Task: estimate the HSE06 result for a W-on-Al substitution in aluminum nitride (total magnetic moment 2 μB for q = +1 and 3 μB for q = 0) (remark: the spin is unsure; other motions may carry the capture; such barriers missed their lab check, and real ones can be far lower).
Answer: ΔEb for e⁻ capture (Marcus), initial charge state +1 0.08 eV

Q: What does HSE06 give for a Bi-on-Ga substitution in monoclinic gallia (Ga site with 6 O ligands, mean bond length 2.00 Å, net spin moment 0 μB when the charge is +2 and 1 μB when it is +1) (remark: such barriers missed their lab check, and real ones can be far lower)?
A: The ΔEb for e⁻ capture (Marcus), initial charge state +2 is 0.19 eV.

Task: estimate the HISS result for a complex of a Mg-on-Si substitution and Li at an interstitial site in alpha-quartz silicon dioxide (total magnetic moment 1 μB for q = 0 and 0 μB for q = -1) (remark: the carrier changes its orbital on the way; such barriers missed their lab check, and real ones can be far lower).
Answer: Marcus barrier for hole capture in charge state -1 0.22 eV

Task: estimate the DD-r2SCAN result for a complex of a N-on-O substitution and a N-on-O substitution in monoclinic hafnium dioxide (space group P21/c) (at O sites with 4 Hf neighbors (average 2.20 Å) and 4 Hf neighbors (average 2.20 Å), spin moment 0 μB in the 0 charge state and 1 μB in the -1 charge state, with the 0 charge state in a metastable structure) (remark: one charge is never the lowest (negative U); a lower electronic state was found; the carrier changes its orbital on the way; such barriers missed their lab check, and real ones can be far lower).
Answer: ΔEb for e⁻ capture (Marcus), initial charge state 0 0.04 eV

Q: What does DD-r2SCAN give for P on Si's site next to interstitial O in beta-Si3N4 (space group P63/m) (net spin 0 μB at charge +1 and 1 μB at charge 0, in a metastable form at charge 0) (remark: the pair isn't bound at some charges; the carrier changes its orbital on the way; other motions may carry the capture; such barriers missed their lab check, and real ones can be far lower)?
A: The ΔEb for e⁻ capture (Marcus), initial charge state +1 is 0.05 eV.

Task: estimate the HSE06 result for the O self-interstitial in m-zirconium oxide (total magnetic moment 0 μB for q = 0 and 1 μB for q = -1) (remark: a lower electronic state was found; one charge is never the lowest (negative U); one vibration describes it poorly; the host also self-traps holes; from an extrapolated curve; such barriers missed their lab check, and real ones can be far lower).
Answer: Marcus barrier for hole capture in charge state -1 0.01 eV

Q: What does DD-r2SCAN give for As on Al's site in α-Al2O3 (space group R-3c) (net spin 0 μB at charge 0 and 1 μB at charge -1) (remark: other motions may carry the capture; such barriers missed their lab check, and real ones can be far lower)?
A: The Marcus barrier for hole capture in charge state -1 is 1.87 eV.

Q: What does DD-r2SCAN give for a complex of a Cl-on-C substitution and F at an interstitial site in 4H-silicon carbide (quasi-cubic C site, spin moment 0 μB in charge state +2 and 1 μB in charge state +1) (remark: other motions may carry the capture; the carrier moves to other atoms on the way, and a lower barrier may exist; such barriers missed their lab check, and real ones can be far lower)?
A: The ΔEb for e⁻ capture (Marcus), initial charge state +2 is 0.12 eV.

Q: What does HSE06 give for a complex of a Te-on-As substitution and an As vacancy defect in gallium(III) arsenide (total magnetic moment 0 μB for q = +2 and 1 μB for q = +1) (remark: one charge is never the lowest (negative U); other motions may carry the capture; one vibration describes it poorly; such barriers missed their lab check, and real ones can be far lower)?
A: The ΔEb for e⁻ capture (Marcus), initial charge state +2 is 0.03 eV.